The (001) surface of scheelite-type ZrSiO$_4$ (5.3 Å thick film) was studied in RPBE, where its ionization energy equals 7.2 eV.

Within PBE, a 2D slab of Hf$_2$TeSe$_3$ is found to have an ionization energy of 5.0 eV.